Computed values

[PBEsol] Pt3PdSi4 in Pm, biaxial ε∥ = +2.4%, (100) plane: distance from palladium to the furthest atom in its first coordination sphere = 2.962 Å, out-of-plane strain normal to (100) = -2.120 %
[PBEsol] PdPb4 in Ccce, -1% [010] uniaxial strain: distance from palladium to the furthest atom in its first coordination sphere = 2.900 Å, strain averaged over the two transverse directions = 0.398 %